Computed values

RPBE//r²SCAN+rVV10 run on clean TiC(100), etch step Cl2(g) → 2 Cl (each on 1 Ti) (Cl2 breaking its Cl-Cl bond), 1.21 nm² cell (remark: not checked against measurements) finished: reaction energy (from the separated reactants to the product) = -1.80 eV
optB88-vdW//rev-vdW-DF2 run on surface reaction CCHCH2CC(ads) + O(ads) → CCHCHCC(ads) + OH(ads) on Ru(0001) (remark: not checked against measurements) finished: reaction energy (each species adsorbed separately) = 0.58 eV
HSE06-D3(BJ)//r²SCAN+rVV10 run on a-MoO3 surface (4.1 OH nm⁻²) representing the native oxide of molybdenum, reaction OH* + BuPO3H2 → O2P(OH)Bu* + H2O (BuPO3H2 = butylphosphonic acid), 1.46 nm² cell (remark: not checked against measurements; one patch of a glass that a learned potential made; the path is probably at a poor site) finished: reaction energy (from the separated reactants to the adsorbed products) = -1.41 eV, reaction energy (from the separated reactants to the separated products) = -0.38 eV, desorption energy of the gaseous product = 1.03 eV
r²SCAN on r²SCAN+rVV10 geometries run on amorphous SiBCN containing 8 atomic percent hydrogen (modeled as Si28B24N54C8H10), reaction Si-C + HF → Si-F + H-C of one molecule with one Si-C bond, at one 1.77 Å bond picked for a low product, with the attacked Si bonded to 2 N and 1 C, and the leaving C to 1 B and 2 Si at angles of 110° and 117° to the bond (remark: the same calculation in r2SCAN+rVV10 missed its lab check on reaction energies; the glass is a bond-switching model; other bonds change too; this glass's gap and easiest reactions may be those of defects; the molecule splits at another bond first; the attacked bond doesn't fully break) finished: reaction energy (from the free gas and the empty glass, negative if favourable) = -3.40 eV
rev-vdW-DF2 run on the reaction RuCl2(CO)2* → RuCl(CO)2* + Cl* on Ru/Si-terminated CsCl-type RuSi(110) (remark: this method puts whole depositions too far uphill) finished: reaction energy (each species adsorbed separately) = 0.21 eV
ωB97M-V//r²SCAN+rVV10 run on NH2/NH-terminated amorphous Si3N4 (4.3 NH2/nm², 4.3 NH/nm²), reaction N-H* + Ru(chd)(CO)3 → N-Ru(CO)3(chd·H)* (Ru(chd)(CO)3 = tricarbonyl(1,3-cyclohexadiene)ruthenium), 1.16 nm² cell (remark: not checked against measurements; its edge-sharing tetrahedra may be unusually reactive; one patch of a glass that a learned potential made; the slab has a lower form) finished: reaction energy (from the separated reactants to the adsorbed products) = 0.53 eV
optB88-vdW//rev-vdW-DF2 run on reaction MoH2(cyclo[C(CHCH3)CHCHCHCH])(EtCp)* → MoH2(EtCp)* + cyclo[C(CHCH3)CHCHCHCH]* on Mo(110) (remark: this method puts whole depositions too far uphill) finished: reaction energy (each species adsorbed separately) = -0.36 eV
optB88-vdW//r²SCAN+rVV10 run on a-Al2O3 with an OH site density of 7.2 sites/nm², reaction [C8H17S]* + MoO2Cl2 → Cl* + [C8H17S]MoO2Cl at a full inhibitor layer of 1-octanethiol (bound by OctSH + OH* → C8H17S* + H2O; 4.5 per nm²), less one molecule per cell,, 1.11 nm² cell (remark: not checked against measurements; one patch of a glass that a learned potential made; the slab has a lower form) finished: reaction energy (from the separated reactants to the adsorbed products) = -0.77 eV, reaction energy (from the separated reactants to the separated products) = 0.95 eV
r²SCAN+rVV10 run on H-terminated Si(100)-(2×1), one H per surface dimer atom, reaction Mo(CO)6 → Mo(CO)5* + CO, 1.18 nm² cell (remark: not checked against measurements) finished: reaction energy (from the separated reactants to the adsorbed products) = 0.36 eV, reaction energy (from the separated reactants to the separated products) = 0.56 eV, desorption energy of the gaseous product = 0.20 eV
RPBE//rev-vdW-DF2 run on conversion of the ring species cyclo[C(C)CHCHCHCH]* to cyclo[C(C)CCHCHCH]* with release of H* onto Ir(111) (remark: not checked against measurements) finished: reaction energy (each species adsorbed separately) = 0.17 eV
r²SCAN+rVV10//rev-vdW-DF2 run on the reaction CH3CCC(CH3)O* → CH3CCCCH3* + O* on Al/Rh-terminated RhAl(110) (remark: not checked against measurements) finished: reaction energy (each species adsorbed separately) = 0.12 eV
rev-vdW-DF2 run on reaction Al(hfac)Cl* → Al(hfac)* + Cl* on Al-terminated θ-CuAl2(001), hfac: hexafluoroacetylacetonate (remark: this method puts whole depositions too far uphill) finished: reaction energy (each species adsorbed separately) = 0.71 eV
rev-vdW-DF2 run on reaction CNH* → NH* + C* on Mo/Si-terminated tetragonal MoSi2(110) (remark: not checked against measurements) finished: reaction energy (each species adsorbed separately) = -1.08 eV
optB88-vdW//rev-vdW-DF2 run on the reaction C2H5* → C2H4* + H* on Mo/N-terminated β-Mo2N(001) (remark: not checked against measurements) finished: reaction energy (each species adsorbed separately) = -0.22 eV
optB88-vdW//rev-vdW-DF2 run on AlHBr2(a) → AlBr2(a) + H(a) on the Al-terminated (110) face of Al3Ta (remark: this method puts whole depositions too far uphill) finished: reaction energy (each species adsorbed separately) = 0.70 eV
rev-vdW-DF2//r²SCAN+rVV10 run on a-SiO2 with an OH site density of 4.1 sites/nm², reaction O-H* + Hf(NEtMe)4 → O-Hf(NEtMe)3* + HNEtMe (Hf(NEtMe)4 = tetrakis(ethylmethylamido)hafnium) at a full inhibitor layer of (dimethylamino)trimethylsilane (bound by SiMe3(NMe2) + H* → SiC3H9* + C2H7N; 2.8 per nm²), 1.45 nm² cell (remark: not checked against measurements; one patch of a glass that a learned potential made; the separated products may be too high; the slab has a lower form) finished: reaction energy (from the separated reactants to the separated products) = 0.51 eV
rev-vdW-DF2 on r²SCAN+rVV10 geometries run on PSG with a 1:8 P:Si atomic ratio (modeled as Si32P4O74), reaction P-O + HF → P-F + H-O of one molecule with one P-O bond, at one 1.58 Å bond picked for a low transition state, with the attacked P bonded to 4 O, and the leaving O to 1 P and 1 Si at an angle of 137° to the bond (remark: the same calculation in r2SCAN+rVV10 missed its lab check on reaction energies; the glass is a bond-switching model) finished: reaction energy (from the free gas and the empty glass, negative if favourable) = -0.53 eV
r²SCAN+rVV10//rev-vdW-DF2 run on scission of surface-bound CH2CO into surface-bound CH2 and CO on Co(0001) (remark: not checked against measurements) finished: reaction energy (each species adsorbed separately) = -0.39 eV
rev-vdW-DF2 run on reaction Co(tmeda)Cl2* → Co(CH3N(CH3)CH2CHN(CH3)CH3)Cl2* + H* on Si-terminated CoSi2(111), tmeda: tetramethylethylenediamine (remark: this method puts whole depositions too far uphill; a bond is so stretched that an adsorbate may be little more than its pieces) finished: reaction energy (each species adsorbed separately) = -0.64 eV
r²SCAN+rVV10//rev-vdW-DF2 run on the reaction Al(acac)* → Al* + acac* on Al/Ni-terminated NiAl(110), acac: acetylacetonate (remark: this method puts whole depositions too far uphill) finished: reaction energy (each species adsorbed separately) = 1.76 eV
RPBE//rev-vdW-DF2 run on Rh(111): SiHOC(CF3)(CHC(CF3)(O))* -> SiOC(CF3)(CHC(CF3)(O))* + H* (remark: not checked against measurements) finished: reaction energy (each species adsorbed separately) = -0.16 eV
r²SCAN+rVV10 run on Si0.5Ge0.5(100)(2×1) with one F per dimer atom, etch step (*Si)SiF3 + F(g) → *Si• + SiF4(g) (F• breaking the last Si-Si back bond; once the site has reacted with 2 F2), at a site where one Si atom starts bonded to F at 1.56, F at 1.59, F at 1.60, Si at 2.34 Å, 1.22 nm² cell (remark: not checked against measurements; one random arrangement of the alloy) finished: reaction energy (from the separated reactants to the separated products) = -4.12 eV
optB88-vdW//rev-vdW-DF2 run on reaction NH3* + Br* → NH2* + HBr* on Si-terminated ZrSi2(021) (axes c < a < b) (remark: not checked against measurements) finished: reaction energy (each species adsorbed separately) = 0.94 eV
rev-vdW-DF2 run on reaction TiCpCl3* → TiCpCl2* + Cl* on Al-terminated Al3Ti(110) (remark: this method puts whole depositions too far uphill) finished: reaction energy (each species adsorbed separately) = -0.87 eV
r²SCAN+rVV10 run on B- and P-doped silica glass with B:P:Si = 3:2:14 (simulated as Si28B6P4O75), reaction B-O + H2O → B-OH + H-O of one molecule with one B-O bond, mean over 3 typical bonds (remark: this method missed its lab check on reaction energies; the glass is a bond-switching model) finished: reaction energy (from the free gas and the empty glass, negative if favourable) = -0.31 eV
r²SCAN+rVV10//rev-vdW-DF2 run on elementary step *RhF6 + *SiH3 → *RhF5 + *SiH3F on the Si-terminated RhSi(011) surface (MnP structure, b < a < c) (remark: this method puts whole depositions too far uphill) finished: reaction energy (each species adsorbed separately) = -2.05 eV
rev-vdW-DF2 run on the reaction CH3NH* → CH2NH* + H* on N-terminated ε-TaN(10-11) (remark: not checked against measurements) finished: reaction energy (each species adsorbed separately) = -0.88 eV
ωB97M-V//r²SCAN+rVV10 run on clean AlN(10-10), reaction Hf(NMe2)4 → Hf(NMe2)3* + NMe2* (dissociative adsorption), 0.93 nm² cell (remark: not checked against measurements) finished: reaction energy (from the separated reactants to the product) = -5.70 eV, reaction energy (from the separated reactants to the product, at the best site found) = -6.04 eV
rev-vdW-DF2//r²SCAN+rVV10 run on RuAl(110) with a terrace Cl coverage of 1.0 nm⁻², etch step *AlCl + *Cl → AlCl2(g) (the Al is an adatom, and takes Cl from the terrace), 1.00 nm² cell (remark: not checked against measurements; its electronic state is in doubt; r2SCAN+rVV10's magnetism here may be an artefact) finished: reaction energy (to the adsorbed products, before desorption) = 0.27 eV
r²SCAN+rVV10//rev-vdW-DF2 run on the reaction Hacac* → acac* + H* on Si-terminated PtSi(011) (axes b < a < c), Hacac: acetylacetone (enol), acac: acetylacetonate (remark: not checked against measurements) finished: reaction energy (each species adsorbed separately) = -0.75 eV
optB88-vdW//r²SCAN+rVV10 run on a-InGaZnO4 with an OH site density of 6.9 sites/nm², reaction OH* + aniline → NHPh* + H2O, 1.16 nm² cell (remark: not checked against measurements; one patch of a glass that a learned potential made; the slab has a lower form) finished: reaction energy (from the separated reactants to the adsorbed products) = -0.70 eV
r²SCAN+rVV10//rev-vdW-DF2 run on the reaction Sc(CH3NCH2)(N(CH3)2)* → Sc(N(CH3)2)* + CH3NCH2* on Al/Sc-terminated Al3Sc(111) (remark: this method puts whole depositions too far uphill) finished: reaction energy (each species adsorbed separately) = 0.15 eV